Calculated properties

restructured form of amorphous Al2O3 with OH, subsequently with OH swapped for Cl at 5.4/nm², recoil ejection of AlCl2 from the surface, 23.68 eV center-of-mass recoil of AlCl2 along the outward normal, with its Al atom 1.77 Å below the highest atom and 2 Al-O bonds to the substrate, cell area 1.11 nm², T = 0 K, one trajectory | r²SCAN molecular dynamics (remark: a learned potential made the glass) | rise of the AlCl2 (at 61.57 fs): 3.56 Å | rise of the AlCl2 (at 72.07 fs): 4.05 Å | rise of the AlCl2 (at 82.57 fs): 4.51 Å | rise of the AlCl2 (at 94.57 fs): 5.02 Å
amorphous In-Ga oxide (In:Ga = 1:1), In atom (neighbours O at 2.13, 2.15, 2.16, 2.17, 2.19 and 2.31 Å; nearest metal Ga at 2.95 Å; 2.83 Å from the defect) at interstitial H (charge +1; as a hydroxyl; nearest metals Ga at 2.5 Å, In at 2.6 Å, Ga at 2.6 Å, Ga at 2.7 Å and In at 2.8 Å) | HSE06 ΔSCF on r²SCAN geometries (remark: not checked against measurements; a learned potential made the glass; includes a lasting rearrangement of the glass; without the cell's charged background, about 0.2 eV higher per unit of positive charge) | core-level In 3d binding-energy shift (relative to its element's mean in the defect-free film): 0.35 eV
the gas-phase ligand exchange Ir(Me-amd)(CO)2 + Al(CH3)3 → Ir(CH3)(CO)2 + Al(Me-amd)(CH3)2, Me-amd: N,N'-dimethylacetamidinate | transition-state theory with Eckart tunneling on PBE0-D3(BJ)//ωB97X-D3(BJ) (remark: not checked against measurements; one step's saddle wasn't found in DFT; overstated, as the saddle lies below the reactants; the pair may be trapped as a complex) | log10 of the rate constant in cm³ molecule⁻¹ s⁻¹ (100 °C, high-pressure limit): -13.6 | log10 of the rate constant in cm³ molecule⁻¹ s⁻¹ (200 °C, high-pressure limit): -13.9 | log10 of the rate constant in cm³ molecule⁻¹ s⁻¹ (300 °C, high-pressure limit): -14.3 | log10 of the rate constant in cm³ molecule⁻¹ s⁻¹ (400 °C, high-pressure limit): -14.4
one F atom replacing one O atom in amorphous In-Ga-Zn oxide (In:Ga:Zn atomic ratio 2:1:2), O site with Ga–O = 1.90 Å and In–O = 2.04, 2.11 Å before defect formation | HISS (remark: a learned potential made the glass; not checked against measurements; one site in one model; one of its charges may have a lower form) | transition level below conduction band (+1/-1): -0.69 eV
clean anatase-TiO2(101) slab, O atom (bonded to H and C, and to Ti of the surface) of intact adsorbed EtOH, surface coverage 0.86 nm⁻² | HSE06 ΔSCF on r²SCAN+rVV10 geometries | core-level O 1s binding energy (from the vacuum level of the adsorbate-free surface, calibrated to one measured line): 538.92 eV | core-level O 1s binding-energy shift (relative to the substrate's own line): 3.28 eV
V_O + 2H defect close to the β-Ga2O3(-201)/amorphous Al2O3 interface, d_int = 0.7 Å (in a-Al2O3, from interface #2) | HISS (remark: one site in one model; a lower structure may be missing; the passivant doesn't stay bonded at the defect; its depth differs with its charge; not checked against measurements) | passivation reaction energy (negative if exothermic) exchanging atoms with H2 molecules (Fermi level at mid-gap of β-Ga2O3): -2.25 eV
IrAl (Pm-3m), Re migration by the vacancy mechanism, on Ir's site, paired with a vacancy of Ir | optB86b-vdW on r²SCAN geometries (remark: the same calculation in r2SCAN missed its lab check; may not be converged with the cell's size; an upper bound) | activation energy of diffusion at a fixed vacancy concentration: 5.63 eV
F on Sb's site in free-standing monolayer antimonene (buckled honeycomb) | r²SCAN+rVV10 (remark: depends on the cell's size; the same atoms are lower as another defect; not checked against measurements) | formation energy when neutral (from F2 gas and solid Sb): -1.81 eV | formation energy when neutral (with Sb from the monolayer itself and the rest from the elements): -1.62 eV